DFT results

Crystal & Space group & Method & Remark & Energy of mixing from Li and Cu in the Fm-3m structure [meV/atom] \\
\hline
LiCu & P4/mmm, #123 & GGA-PBE & doubtful: the cell and its end members may not have kept one structure & -20.73 \\